Crystal, Symmetry, Theory, Phonon cut-off frequency ν_max [cm⁻¹], Highest Γ-point LO phonon wavenumber [cm⁻¹], Mean vibrational frequency [cm⁻¹], ΘD from the first moment of the phonon DOS [K], Maximum phonon gap width Δω_max [cm⁻¹], Zero-point energy (ZPE) [meV per atom]
Na3Gd(CO3)3, "Ama2, #40", DFT (r2SCAN), 1600, 1600, 514, 985, 319, 95.5